Simulation summary

| Formula | System | Method | Remark | Reaction energy at infinite separation of both reactants and products [eV] | ΔE_rxn (separated reactants → adsorbed products, before desorption) [eV] | E_des of the gaseous product [eV] |
|---|---|---|---|---|---|---|
| Si0.5Ge0.5(100)-(2×1), with one Cl on each dimer atom | etch step (*Si)SiCl3 + HCl(g) → *SiH + SiCl4(g) (HCl breaking the last Si-Si back bond; once the site has reacted with 2 Cl2), 1.22 nm² cell | r2SCAN+rVV10 | not checked against measurements; includes the strain of a crowded layer; one random arrangement of the alloy; other bonds change too | -2.80 | -3.10 | 0.30 |